First-principles data

Compound & Space group & System & Functional & Remark & Result \\
\hline
NaFeAlH6 & P312 & -0.75% biaxial strain in the (0001) plane & LDA & - & calculated band gap 0.94 eV \\
AgPAsN & C2, no. 5 & C2-ordered, unlike-pair fraction 50% & rMS-RPBEl & doubtful: it includes the strain energy of another functional's geometry & energy relative to the I212121 order 88.75 meV/atom \\
GdYO$_{4}$ & Cm, no. 8 & - & r2SCAN & - & net moment 1.17 μB per atom \\
Ti5MoCo4 & P4/mmm & +0.75% biaxial strain in the (001) plane & SevenNet-0 (machine-learned potential) & - & energy relative to the unstrained cell 0.603 meV/atom; mean in-plane stress, positive in tension 0.955 GPa \\